{"compound": "TaN (tantalum nitride)", "space_group": "P-6m2", "system": "free-standing 0.72 nm thick (0001) film, 5-layer slab, Ta-terminated on both sides", "method": "r2SCAN", "remark": "not checked against measurements; magnetic here, unlike the bulk, perhaps spuriously", "per-atom excess energy E_exc vs. bulk (0 K, extra atoms vs. Ta metal) [eV atom⁻¹]": 0.624, "excess energy normalised by nominal surface area (T = 0 K, extra atoms referred to tantalum metal) [J/m2]": 3.35}
{"compound": "monoclinic hafnium oxide", "space_group": "P2₁/c", "system": "(Al_{Hf} + V_{O}) complex, charge 0, spin 1/2, on the O site with 3 Hf at a mean 2.08 Å, about C1 symmetry, nucleus: Hf with 6 O at 2.03 to 2.25 Å, 3.41 Å from the atom with the most spin", "method": "PBEsol on HSE06 geometries", "remark": "hardly checked against measurements for such a metal; the orbital term is left out, and may be large; the isotropic part lacks core polarization", "¹⁷⁷Hf isotropic hyperfine parameter a_iso [MHz]": 122, "¹⁷⁷Hf anisotropic hyperfine parameter b (A∥ = a + 2b) [MHz]": 9.80}
{"compound": "non-crystalline Al₂O₃ with 7.2 surface OH groups per square nanometer", "system": "reaction O-H* + Mo(PhEt)2 → O-Mo(PhEt)(PhEt·H)* (Mo(PhEt)2 = bis(ethylbenzene)molybdenum) at a full inhibitor layer of acetylacetone (enol) (bound by Hacac + OH* → C5H7O2* + H2O; 3.6 per nm²), in-plane cell area 1.11 nm², pressure of the gas 10 Pa", "method": "transition-state theory on r2SCAN+rVV10", "remark": "not checked against measurements; a higher saddle may lie on the way; crowded by its periodic images; one patch of a glass that a learned potential made; the product can fall back, so it assumes a further step that takes 1 s; the slab has a lower form; with estimated vibrations", "log10 of net reaction events per site per second at 150 °C, disregarding competing reactions": -48.5, "log10 of net reaction events per site per second at 250 °C, disregarding competing reactions": -41.4, "log10 of net reaction events per site per second at 350 °C, disregarding competing reactions": -37.4}
{"compound": "O-vacancy defect near the interface of an amorphous Al₂O₃ film on amorphous InGa₃Zn₂O₈", "system": "in the amorphous Al₂O₃, 2.0 Å away from interface 1", "method": "HSE06", "remark": "one site in one model; one charge is only metastable; includes a wider rearrangement of the stack; an unsure charge correction; a lower structure may be missing; this method missed its lab check", "thermodynamic charge-state transition energy (+2/+1) measured from the valence band top of amorphous InGa₃Zn₂O₈ [eV]": 4.21, "thermodynamic charge-state transition energy (+2/0) measured from the valence band top of amorphous InGa₃Zn₂O₈ [eV]": 3.36}
{"compound": "Ru-atom interstitial in amorphous SiCN:H film material with hydrogen concentration of 21 at.%", "system": "averaged over the lowest-energy site in each cell", "method": "PBEsol on r2SCAN geometries", "remark": "not checked against measurements; the glass is a bond-switching model; the guest binds to a flaw of the glass in some cells; this method may prefer other sites; inside a band", "(+/0) level relative to the valence band maximum [eV]": -0.04}
{"compound": "a-InGaZnO₄ obtained at a quenching rate of 270 K ps⁻¹", "system": "Ga atom (with a share of the trapped electrons; neighbours O at 1.89, 1.90, 1.95 and 2.19 Å; nearest metal Zn at 2.60 Å; 3.64 Å from the defect) at an O vacancy holding one H (charge -1; as H on metal; the missing O was bonded to 2 In and 2 Zn; nearest metals Zn at 1.8 Å, In at 2.1 Å, Zn at 2.1 Å, In at 2.4 Å and Ga at 3.3 Å)", "method": "r2SCAN", "remark": "not checked against measurements; a learned potential made the glass; it may ionize in a larger cell; metals trap two of the electrons, and in HSE06 such forms are almost never as stable as charge +1; without the cell's charged background, about 0.2 eV higher per unit of positive charge; with the core hole its sign may differ", "Ga 1s binding energy shift in the initial-state approximation, relative to the Ga mean in the pristine film [eV]": -0.02, "defect-induced initial-state shift in the Ga 1s binding energy of the same atom [eV]": -0.29}
{"compound": "α-Si3N4", "space_group": "P31c", "system": "Zn on Si's site, on the 6c site with 4 N neighbours at a mean 1.73 Å", "method": "HSE06", "remark": "this charge state isn't settled", "r_min(Zn–N), charge state q = 0 [Å]": 1.88, "off-center displacement of Zn (charge state 0) [Å]": 0.03, "r_min(Zn–N), charge state q = -1 [Å]": 1.89, "off-center displacement of Zn (charge state -1) [Å]": 0.05, "r_min(Zn–N), charge state q = -2 [Å]": 1.92, "off-center displacement of Zn (charge state -2) [Å]": 0.04}
{"compound": "a-Si:H with 10 at.% H (H₁₂Si₁₀₈ model)", "system": "one H2O molecule, at one cell's bottleneck, in a ring of 10 Si atoms, centred 1.92 Å from the nearest atom of the undisturbed glass, closest contact O to Si 1.86 Å, at the transition state", "method": "r2SCAN+rVV10", "remark": "a learned potential made the glass; for the intact gas, which may also react with the glass; the gas is partly an ion, which semilocal DFT favours; a lower path may be missing", "harmonic wavenumber ν̃ of the highest-frequency guest mode in a rigid glass matrix [cm-1]": 2720, "2nd highest harmonic frequency of the guest (host atoms fixed) [cm-1]": 2670, "rigid-host harmonic frequency ω of guest mode 3 (in descending order of frequency) [cm-1]": 1350, "harmonic vibrational frequency of the guest's 4th highest mode with the glass atoms frozen [cm-1]": 820, "harmonic vibrational frequency of the guest's 5th highest mode with the glass atoms frozen [cm-1]": 560, "harmonic vibrational frequency of the guest's 6th highest mode with the glass atoms frozen [cm-1]": 460}